Computed values

PBEsol predicts that Si: silicon with 2 Al and 1 As added, and 1 Si removed, in charge state +2, structure ebe12a has an energy from the start of -0.44 eV.
PBEsol predicts that HfO2: monoclinic HfO2 with 1 N and 1 O added, in charge state −1, structure 5a6870 has an energy from the start of 1.01 eV.